Calculated properties

Calculations on a surface N atom (bonded to H and Si, and to Zr of the adsorbate; donating an H bond to N; level with the adsorbate-free surface's top heavy atom) beside the adsorbed product of the step N-Zr(C5H5)(NMe2)2* + NH3 → N-Zr(C5H5)(NH2)(NMe2)* + HNMe2 (earlier: ZrCp(NMe2)3 binds at N-H and loses NMe2 as HNMe2) on β-Si3N4(0001) (6.0 NH2/nm², 6.0 NH/nm²) (0.67 nm⁻² coverage) with HSE06 ΔSCF on r2SCAN+rVV10 geometries (remark: its lab check passed, but had no case like this; the product may have lower forms) yield a core-level N 1s binding energy (from the vacuum level of the adsorbate-free surface, calibrated to one measured line) of 400.30 eV and a core-level N 1s binding-energy shift (relative to the substrate's own line) of -0.14 eV. With PBEsol ΔSCF on r2SCAN+rVV10 geometries, we obtain for an N atom (in C2H7AlN; bonded to 2 H and Al; accepting an H bond from O) of the adsorbed product of the step O-AlEt2* + NH3 → O-AlEt(NH2)* + C2H6 (earlier: AlEt3 monomer binds at O-H and loses Et as C2H6) on α-cristobalite SiO2(101) with 4.9 single silanols per nm² (coverage 0.61 per nm²) (remark: its lab check passed, but had no case like this; the product may have lower forms) a core-level N 1s binding energy (from the vacuum level of the adsorbate-free surface, calibrated to one measured line) of 403.93 eV.